Calculated properties

| Crystal | Case | Theory | Remark | log₁₀(k/s⁻¹) at 200 °C | log₁₀(k/s⁻¹) at 300 °C | log₁₀(k/s⁻¹) at 400 °C |
|---|---|---|---|---|---|---|
| upward diffusion of subsurface fluorine at the Co/Si-terminated (110) facet of CoSi2 | 1.2 F atoms/nm², from its most stable site up to 2.15 Å deep to that on the surface | RPBE + harmonic transition-state theory on rescaled rev-vdW-DF2 geometries and vibrations | not checked against measurements | 10.5 | 10.9 | 11.2 |